DFT results

We ran ωB97X-D3(BJ) on gaseous V(NtBu)Br3⁺ (doublet, cation of: tribromo(tert-butylimido)vanadium) and found that its lowest Hirshfeld spin population (N_α − N_β) on one Br atom is 0.03 and its maximum Hirshfeld net spin (α − β) at any one bromine centre is 0.30.